Computed values

According to r²SCAN, LaLu3S6 (P21/m, no. 11) has an elastic stiffness C11 of 130 GPa, an elastic stiffness C12 of 38.9 GPa, an elastic stiffness C13 of 56.4 GPa, an elastic stiffness C22 of 140 GPa, an elastic stiffness C23 of 54.5 GPa and an elastic stiffness C33 of 142 GPa. According to r2SCAN+rVV10, PbYb2S4 (Pnma) has an average Bader charge of Pb of 1.05 e, an average Bader charge of Yb of 1.71 e and an average Bader charge of S of -1.12 e. According to r²SCAN, CuAu4Ga2 (R-3m) has an interband ε2 at 0.5 eV of 127, an interband ε2 at 0.75 eV of 64, an interband ε2 at 1 eV of 32, an interband ε2 at 1.25 eV of 16, an interband ε2 at 1.5 eV of 8.9 and an interband ε2 at 2 eV of 5.2. At the r²SCAN level, CaYPd5As2 (P4/mmm) shows an interband ε2 at 0.5 eV of 64, an interband ε2 at 0.75 eV of 38, an interband ε2 at 1 eV of 37, an interband ε2 at 1.25 eV of 35, an interband ε2 at 1.5 eV of 29 and an interband ε2 at 2 eV of 17. According to r2SCAN+rVV10 shifted to the HSE06 gap, C2H6NO4RbS2 (P21/c, no. 14) has a refractive index at 589 nm for light polarized at 20° to a of 1.59, a refractive index at 589 nm for light polarized along b of 1.60 and a n(589 nm) at 38° from c of 1.61. According to r2SCAN+rVV10, C8H16CdCl4N6O2 (P-1, no. 2) has a N–H nearest-neighbor distance of 1.02 Å, a C–H nearest-neighbor distance of 1.09 Å, a C–O nearest-neighbor distance of 1.21 Å, a C–N nearest-neighbor distance of 1.31 Å, a H–Cl nearest-neighbor distance of 2.17 Å and a Cd–Cl nearest-neighbor distance of 2.47 Å. According to r2SCAN+U, CoTe2O5 (Pbcn) has an electric field gradient Vzz at Co of 8.18 ×10²¹ V/m², an asymmetry parameter of the electric field gradient at Co of 0.84, a Co NQCC (absolute value) of 83.1 MHz, a highest-frequency Co NQR line of 16.5 MHz, an electric field gradient Vzz at Te of -48.5 ×10²¹ V/m² and an asymmetry parameter of the electric field gradient at Te of 0.51. At the r²SCAN level, Y2GeMoO8 (I-4, no. 82) shows a shear elastic modulus of 31.6 GPa, a modulus of elasticity of 88.8 GPa, a Poisson's coefficient ν of 0.40, a mass per unit volume of 5.50 g/cm^3, a bulk modulus of 154 GPa and an A^U of 13. At the r²SCAN level, LaPd2PtGe (I4mm, no. 107) shows an interband ε2 at 0.5 eV of 71, an interband ε2 at 0.75 eV of 45, an interband ε2 at 1 eV of 33, an interband ε2 at 1.25 eV of 29, an interband ε2 at 1.5 eV of 22 and an interband ε2 at 2 eV of 17. At the r2SCAN+rVV10 level, Fr2KLaCl6 (Fm-3m) shows a V/N of 36.9 Å3/atom. According to r²SCAN, Sc3RuIn3Sn2 (P-62m, no. 189) has a mean atoms-in-molecules (AIM) basin volume for Sc of 13.2 Å3, a mean atoms-in-molecules (AIM) basin volume for Ru of 23.8 Å3, a mean atoms-in-molecules (AIM) basin volume for In of 22.7 Å3 and a mean atoms-in-molecules (AIM) basin volume for Sn of 34.2 Å3. At the r²SCAN level, Sc2Sb (P4/nmm) shows a Sc 3d orbital occupancy per atom of 2.0, an occupied Sc 3d band center relative to the Fermi level of -1.55 eV, a Sb 5s orbital occupancy per atom of 1.5, an occupied Sb 5s band center relative to the Fermi level of -10.11 eV, a Sb 5p orbital occupancy per atom of 4.0 and an occupied Sb 5p band center relative to the Fermi level of -3.38 eV.